| compound | system | functional | remark | result |
|---|---|---|---|---|
| calcium- and niobium-codoped wurtzite GaN, with 16.7% and 8.33% of cation sites occupied, respectively | σ = 0, monodomain, single SQS configuration, Ga36Ca8Nb4N48 | r²SCAN | the same calculation in r2SCAN+rVV10 missed its lab check | piezoelectric constant d33 6.2 pm/V; piezoelectric constant d31 -2.8 pm/V; piezoelectric constant d15 -4.3 pm/V; piezoelectric constant d33,f of a clamped film (along c) 3.94 pm/V |
| HfO2:Sn (polar orthorhombic, Pca2_1) with Sn on 3.12% of cation sites and 3.12% of O sites vacant, the vacancies uncompensated | mechanically free, single Hf31SnO62 SQS, monodomain, long axis as 1, polarization as 3, sign of P taken from the fluorite reference | GGA-PBEsol | not checked against measurements | piezoelectric constant d33 -1.7 pm/V; piezoelectric constant d31 -3.0 pm/V; piezoelectric constant d32 -2.6 pm/V; piezoelectric constant d15 -2.8 pm/V; piezoelectric constant d24 7.1 pm/V; piezoelectric constant d33,f of a clamped film (along c) -3.38 pm/V |
| AlN (wurtzite), In content 50% of cation sites | σ = 0, monodomain, single SQS configuration, Al24In24N48 | r²SCAN | the same calculation in r2SCAN+rVV10 missed its lab check | piezoelectric constant d33 6.1 pm/V; piezoelectric constant d31 -2.8 pm/V; piezoelectric constant d15 -4.9 pm/V; piezoelectric constant d33,f of a clamped film (along c) 4.23 pm/V |
| polar orthorhombic (Pca21) Hf0.5Zr0.5O2 with La on 12.5% of the cation sites and Ta on 12.5% of the cation sites | mechanically free, single Hf12Zr12La4Ta4O64 SQS, monodomain, long axis as 1, polarization as 3, sign of P taken from the fluorite reference | LDA | not checked against measurements; uncertain, as one strain is very soft | piezoelectric constant d33 -4.2 pm/V; piezoelectric constant d31 -8.7 pm/V; piezoelectric constant d32 -0.8 pm/V; piezoelectric constant d15 -1.1 pm/V; piezoelectric constant d24 18.6 pm/V |
| Al0.67Sc0.33N (wurtzite), Hf content 18.8% of cation sites, compensating cation vacancies 6.25% of cation sites | σ = 0, monodomain, single SQS configuration, Al20Sc16Hf9N48 | r²SCAN | the same calculation in r2SCAN+rVV10 missed its lab check | piezoelectric constant d33 107.1 pm/V; piezoelectric constant d31 -35.4 pm/V; piezoelectric constant d15 -0.4 pm/V; piezoelectric constant d33,f of a clamped film (along c) 35.69 pm/V |
| polar orthorhombic (Pca21) HfO2 with Y on 6.25% of the cation sites and Nb on 6.25% of the cation sites | stress-free, one quasi-random Hf28Y2Nb2O64 cell, single domain, axis 1 the long one and 3 along the polarization as counted from fluorite | HSE | not checked against measurements | piezoelectric constant d33 -1.6 pm/V; piezoelectric constant d31 -4.9 pm/V; piezoelectric constant d32 -1.6 pm/V; piezoelectric constant d15 -3.8 pm/V; piezoelectric constant d24 6.3 pm/V; piezoelectric constant d33,f of a clamped film (along c) -3.36 pm/V |
| polar o-ZrO2 (Pca2_1) with a cation sublattice that is 12.5% Nb and 3.12% vacant, the vacancies compensating the Nb | mechanically free, single Zr27Nb4O64 SQS, monodomain, long axis as 1, polarization as 3, sign of P taken from the fluorite reference | HSE | not checked against measurements | piezoelectric constant d33 -2.9 pm/V; piezoelectric constant d31 -16.9 pm/V; piezoelectric constant d32 -3.8 pm/V; piezoelectric constant d15 -8.6 pm/V; piezoelectric constant d24 4.5 pm/V; piezoelectric constant d33,f of a clamped film (along c) -6.11 pm/V |
| wurtzite GaN with Be on 8.33% of the cation sites and Sn on 8.33% of the cation sites | stress-free, one quasi-random Ga40Be4Sn4N48 cell, single domain | GGA-PBEsol | the same calculation in r2SCAN+rVV10 missed its lab check | piezoelectric constant d33 3.0 pm/V; piezoelectric constant d31 -1.6 pm/V; piezoelectric constant d15 -3.3 pm/V; piezoelectric constant d33,f of a clamped film (along c) 2.17 pm/V |